Computed values

Cs3Np3SnSe8 [R-3m] was studied in r2SCAN+rVV10, where its μ_0M_s equals 0.24 T and its spin polarization P at the Fermi energy equals 33 %. Sc3MgN [Cm] was studied in DFT (r2SCAN), where its logarithmic volume derivative of the magnetic moment equals 0.84 and its incompressibility K equals 73.3 GPa. NbRu6Al5 [Immm] was studied in DFT (r2SCAN), where its shear modulus equals 117 GPa, its Young's modulus equals 299 GPa, its Poisson's ratio equals 0.28, its mass per unit volume equals 8.43 g/cm3, its incompressibility K equals 229 GPa and its elastic anisotropy index Aᵁ equals 0.02. Cu4Sb [I4/m] was studied in DFT (r2SCAN), where its shear modulus equals 27.9 GPa, its Young's modulus equals 77.7 GPa, its Poisson's ratio equals 0.39, its mass per unit volume equals 9.06 g/cm3, its incompressibility K equals 121 GPa and its elastic anisotropy index Aᵁ equals 2.1. Within DFT (r2SCAN), BaNi3Ge2 [C2/m] is found to have a R(450 nm) of 41 %, a R(550 nm) of 49 %, a R(633 nm) of 53 % and a R(650 nm) of 54 %. Sr2Rh4GaSn3 [P-4m2] was studied in DFT (r2SCAN), where its average partial charge on strontium by Bader partitioning equals 1.41 e, its average partial charge on rhodium by Bader partitioning equals -0.95 e, its average partial charge on gallium by Bader partitioning equals 0.25 e and its average partial charge on tin by Bader partitioning equals 0.24 e. Within DFT (r2SCAN), ScMgSn [P63/mmc] is found to have a λ at the reflectance dip of 520 nm and a reflectance at the local minimum of the reflection spectrum of 44 %. K2NaRhCl6 [P-3m1] was studied in r2SCAN+rVV10 shifted to the HSE06 gap, where its n_⊥c (λ = 589 nm) equals 1.80 and its n_c(589 nm) equals 1.79.